With HISS, we obtain for C5FeO5 in C2/c (+2% biaxial strain in the (001) plane, other dimensions held) an effective mass of electrons of 3.45 m0.

Calculations on Sr2Ca2Sb2S in I4/mmm, no. 139 (shear strain of +6.75% between the [001] and [110] directions) with GLLB-SC yield an effective mass of electrons of 0.32 m0.

Calculations on Li4H16As3PC4O12 in P1, no. 1 with rVV10 (remark: doubtful: the cell isn't fully relaxed) yield an effective mass of electrons of 0.59 m0.

With MVS, we obtain for C10H24Cu2N4O8 in P-1, no. 2 (remark: not the ground state; doubtful) an effective mass of electrons of 3.42 m0.

Calculations on S in C2/c (+1.5% shear strain between [010] and [001]) with rev-vdW-DF2 yield an effective mass of electrons of 0.39 m0.

Calculations on rhombohedral LaCrO3 ((10-10) plane strained biaxially by +1.5%) with PBEsol (remark: doubtful) yield an effective mass of electrons of 0.83 m0.

Calculations on CuMnO2 in P-1, no. 2 (+2% strain along the [100] axis, no transverse cell relaxation) with r2SCAN yield an effective mass of electrons of 1.04 m0.

With mTASK, we obtain for cotunnite HfO2 in Pnma, no. 62 (+3% biaxial strain in (001), no Poisson relaxation) an effective mass of electrons of 1.17 m0.

Calculations on SbAlO3 in Cm with r2SCAN+rVV10 yield an effective mass of electrons of 0.41 m0.

With LAK, we obtain for ordered Al0.5Ga0.5N in P3m1, no. 156 an effective mass of electrons of 0.25 m0.

With revTPSS, we obtain for IrAsS in Pmn21 an effective mass of electrons of 0.56 m0.

With r2SCAN, we obtain for Sc4YN5 in I4/m, no. 87 (remark: doubtful) an effective mass of electrons of 0.24 m0.

Calculations on KMg4PAs2 in P4/mmm, no. 123 (under an applied pressure of 2 GPa) with HSE06 (remark: doubtful) yield an effective mass of electrons of 0.38 m0.

In the lab, SiO2 (amorphous) shows an electron mass of 0.5 m_e (film, tunnelling effective mass, thermally grown thin oxide, Fowler-Nordheim tunnelling). Calculations on SiO2 in P21/c, no. 14 with HSE06 yield an effective mass of electrons of 0.57 m0.

Calculations on SbGaO3 in R3m with r2SCAN yield an effective mass of electrons of 0.36 m0.

Calculations on La3CuZrS7 in P63, no. 173 ((10-10) plane strained biaxially by -1.2%) with HSE06 yield an effective mass of electrons of 0.69 m0.

Calculations on Na2ZnBr4 in Cmmm (+2% biaxial strain in the (001) plane, other dimensions held) with MGGAC yield an effective mass of electrons of 0.50 m0.

With r2SCAN+D3(BJ), we obtain for C6H18Cl4P2Si in P21/c, no. 14 (remark: doubtful) an effective mass of electrons of 2.44 m0.

Calculations on Si2H7NS in Cc (-0.75% biaxial strain in the (001) plane) with TASK (remark: doubtful: the cells may differ in a second way, such as a distortion that only some of them made, so their differences needn't come from the stated change) yield an effective mass of electrons of 0.80 m0.

With GLLB-SC, we obtain for Pb4H6Cl10Si4 in P-1, no. 2 (-3.6% uniaxial strain parallel to [100]) an effective mass of electrons of 1.08 m0.

Calculations on ordered In0.4Ga0.6P in Cm, no. 8 (+2.4% uniaxial strain parallel to [010]) with PBEsol yield an effective mass of electrons of 0.08 m0.

Calculations on YGaO3 in P4mm, no. 99 (lattice parameters set to BiGaO3 values) with TASK yield an effective mass of electrons of 0.38 m0.

Calculations on InYAl2N4 in P3m1, no. 156 with LDA yield an effective mass of electrons of 0.22 m0.

With r2SCAN+D3(BJ), we obtain for C18H12N4 in P-1, no. 2 (+3% biaxial strain in (001), no Poisson relaxation) (remark: doubtful) an effective mass of electrons of 1.34 m0.